Calculated properties

Task: estimate the r2SCAN+rVV10 result for the band of the Si-Cl stretch of Cl bonded to Si (one mode per cell) at the reacting site before the step SiCl2(g) + Cl* → SiCl3* (at a surface Si atom) on Cl-covered Si(110) (1.3 nm² cell) (remark: not checked against measurements; this method's intensities are noisy on Si and Ge, and weak ones by twofold or more).
Answer: infrared intensity (per cell, field normal to the surface) 6.8 km/mol